Calculations on Sr2MnSbO6 [I4/m] (at 300 K) with r2SCAN+U yield a lattice thermal conductivity along the a axis of 4.7 W/mK, a b-axis lattice thermal conductivity of 4.7 W/mK and a c-axis lattice thermal conductivity of 4.0 W/mK.
With r2SCAN, we obtain for Sc2GeTe4 [#12] a temperature derivative of the valence band maximum energy at 300 K without thermal expansion of 0.06 meV/K, a VBM ZPR (fixed lattice) of 21 meV and a VBM renormalization at 300 K without thermal expansion of 33 meV.
With r2SCAN+U, we obtain for wolframite-type nickel molybdate (temp. 600 K) a lattice thermal conductivity along the a axis of 3.8 W/mK, a b-axis lattice thermal conductivity of 3.0 W/mK and a c-axis lattice thermal conductivity of 5.9 W/mK.
Calculations on Sr2CdZnO2S2 [P3m1] with r2SCAN yield a Sr RMS displacement per axis at 298 K of 0.097 Å, a Cd RMS displacement per axis at 298 K of 0.111 Å, a Zn RMS displacement per axis at 298 K of 0.105 Å, an O RMS displacement per axis at 298 K of 0.098 Å and a S RMS displacement per axis at 298 K of 0.099 Å.
With r2SCAN + SOC, we obtain for electrons in ordered Mg0.8Cd0.2Se [#156] a maximum PF/τ at 300 K of 1.6 ×10¹⁰ W/(m K² s), a maximum PF/τ at 600 K of 3.2 ×10¹⁰ W/(m K² s) and a maximum PF/τ at 900 K of 4.5 ×10¹⁰ W/(m K² s).
With r2SCAN+rVV10, we obtain for InSb2S4Cl [#12] a dNN(Sb–S) of 2.48 Å, a dNN(In–S) of 2.54 Å and a dNN(In–Cl) of 2.69 Å.
Calculations on Al5Sb3Te3 [Pmm2] with r2SCAN + SOC (remark: The undoped crystal's own electrons and holes change the coefficient by 10 μV/K or more up to 10¹⁸ per cm³ at 900 K, and the second set's often at heavier doping and lower temperature too. Those values hang on the gap, and on giving electrons and holes the same relaxation time. r2SCAN usually makes a gap too narrow. HSE06 gives these bands a gap of 1.43 eV) yield an intrinsic thermopower at 600 K with a scattering rate proportional to the density of states of -393 μV/K and an intrinsic thermopower at 900 K with a scattering rate proportional to the density of states of -155 μV/K.
With r2SCAN, we obtain for LaRu2PN [#63] a superconducting gap Δ of 1.3 meV, a superconducting gap spread of 33 %, a superconducting London penetration depth of 72 nm, a coherence length ξ of 32 nm, a phonon-enhanced Sommerfeld coefficient of 13 mJ/(K² mol of formula units) and a sum of the spin-up and spin-down DOS at the Fermi energy of 0.61 per eV per atom.
With r2SCAN, we obtain for silver metasilicate [#19] a high-frequency relative permittivity of 4.34, an ionic permittivity of 4.57, a refractive index n of 2.08, a n_max − n_min of 0.034, a reflectance in the transparent region below the gap of 0.124 and an electronic dipole polarizability of 10.1 Å³ per formula unit.
With PBEsol + SOC, we obtain for VWMo2 [#225] a bulk resistivity at room temperature of 4.6 uOhm cm.
With r2SCAN+U, we obtain for MgFeIrO6 [#163] (temp. 600 K) (remark: metallic, and in good metals electrons carry most of the heat; the lattice part leaves out scattering by electrons, so may be too high) a lattice thermal conductivity along the a axis of 2.8 W/mK, a b-axis lattice thermal conductivity of 2.8 W/mK and a c-axis lattice thermal conductivity of 2.8 W/mK.
With r2SCAN, we obtain for ordered Ga0.25Al0.75P [#215] a thermal-expansion term (dE_g/dT)_TE at 300 K of 0.01 meV/K, an implicit (lattice dilation) part of the zero-point bandgap correction of 7 meV and a thermal expansion (TE) correction to the static-lattice bandgap at 300 K of 8 meV.